Calculated properties

SOGGA run on V6Fe7 (space group R-3m) (remark: doubtful) finished: net magnetic moment μ = 0.54 μB/atom
r²SCAN+SOC run on RhCoZnGa (space group F-43m), Pb substituting for Ga, 1 in 8 finished: substitution energy E_sub = 2.21 eV
DFT-r2SCAN run on Mg4Zr5 (space group No. 139) finished: near-Fermi-level density of states (DOS, window half-width ≈ 0.2 eV) = 1.013 states/eV per atom
r²SCAN+D4 run on H6NC2OCl (space group No. 11), Si_N defect, 1 of 4 replaced finished: total spin magnetic moment of the cell = 1 μB, maximum site-projected spin moment = 0.327 μB
HSE12s run on barium bismuthate (space group No. 146), neutral v_O defect (site 2 of 2), supercell of 30 atoms finished: computed widest gap in the density of states around EF = 2.575 eV, computed occupied-unoccupied gap = 2.575 eV
r²SCAN+D4 run on silver aluminium sulfide (space group No. 33), (100) slab, 6.6 Å thick layer finished: conduction band minimum below the vacuum level = 3.24 eV
HSE06+D3(BJ) run on Ca2HgBr6 (space group No. 12), neutral v_Ca defect, supercell of 27 atoms finished: computed widest gap in the density of states around EF = 1.861 eV, computed occupied-unoccupied gap = 1.325 eV, total spin magnetic moment of the cell = 2 μB, maximum site-projected spin moment = 0.423 μB
DFT-HSE06 run on MnAu3, (100) slab, approximately 8 Å thick, with Ag on the outermost Au sites finished: computed band gap Eg = 0.00 eV
PET-MAD-S 1.6 (machine-learned potential) run on ordered Hf0.5Zr0.5Cr2 (space group No. 216), Ti_Hf defect, 1 of 4 replaced finished: substitution energy E_sub = 0.07 eV
DFT-HSE06 run on Y3SbO7 (space group No. 63), As_Sb defect, 1 of 4 replaced finished: computed widest gap in the density of states around EF = 4.913 eV, computed occupied-unoccupied gap = 4.913 eV
DFT-r2SCAN run on Zr2Mo3Ge4 (space group No. 14), (100) slab, 12.8 Å thick layer finished: specific surface energy = 1.63 J/m^2
DFT-r2SCAN run on TiRh2 (space group No. 62), (100) slab, 10.5 Å thick layer finished: specific surface energy = 2.61 J/m^2